{"compound": "La4AlN3", "space_group": "P4mm", "method": "r²SCAN", "rigidity modulus [GPa]": 47, "Young modulus [GPa]": 120}
{"compound": "Ga12SrO19", "space_group": "#186", "method": "HSE", "calculated smallest direct gap [eV]": 3.98}
{"compound": "ZnAl2SiN4", "space_group": "Pnma", "method": "r²SCAN", "magnetization M [μB per atom]": 0.00}
{"compound": "TaHfN3", "space_group": "#148", "method": "r²SCAN", "magnetization M [μB per atom]": 0.00}
{"compound": "CdLu2Se4 (0 0 1)", "space_group": "#74", "method": "r2SCAN+rVV10", "remark": "may be polar", "surface formation energy [J m⁻²]": 0.65}
{"compound": "Au3CuY3CaSi4", "space_group": "#194", "method": "r²SCAN", "D_calc [g/cm3]": 7.28, "decomposition energy (negative if stable) [meV atom⁻¹]": 15, "E_coh [eV per atom]": 4.76, "DOS at the Fermi level [per eV per atom]": 0.25}
{"compound": "CuAl2O3(OH)", "space_group": "Cm", "method": "r2SCAN+D4", "rigidity modulus [GPa]": 73, "Young modulus [GPa]": 183}
{"compound": "Bi2TlNi", "space_group": "#62", "method": "r²SCAN", "D_calc [g/cm3]": 10.26, "decomposition energy (negative if stable) [meV atom⁻¹]": -7, "E_coh [eV per atom]": 2.84, "DOS at the Fermi level [per eV per atom]": 0.35}
{"compound": "Zn2CaBa2", "space_group": "#139", "method": "r²SCAN", "cell volume per atom [A^3/atom]": 35.1}
{"compound": "perovskite KMgF3", "space_group": "Pm-3m", "method": "r²SCAN", "rigidity modulus [GPa]": 51, "Young modulus [GPa]": 127, "observed": "shear modulus 48.75 GPa (perovskite, single crystal, 293 K, Hill average of single-crystal constants, ultrasonic pulse)"}
{"compound": "Ta2Ba3O8 (10-11)", "space_group": "#166", "method": "r²SCAN", "remark": "about 1.9 eV more on a face of like energy", "ionisation potential from a semi-local functional [eV]": 5.05, "electron affinity at the semilocal level [eV]": -0.17}
{"compound": "Cs2MgBr2Cl2", "space_group": "I4/mmm", "method": "HSE", "maximum IR mode intensity calculated with HSE06 [km/mol per formula unit]": 338, "ΣI_IR/V (all modes, HSE06) [km/mol per Å³]": 4.34, "fraction of the total IR intensity in the strongest line (HSE06) [%]": 31, "ω_max(Γ) in HSE06 without LO-TO splitting [cm-1]": 283}